FrPtH [Cmcm, No. 63] by r²SCAN+rVV10 → ΔHf -0.29 eV atom⁻¹
MgPtZnIn [F-43m, No. 216] by HSE06 → ΔHf -0.44 eV atom⁻¹
OsOBr2 [Immm, No. 71] by vdW-DF-cx → ΔHf -0.92 eV atom⁻¹
Cs3TaS4 [I-43m, No. 217] by r²SCAN → ΔHf -1.50 eV atom⁻¹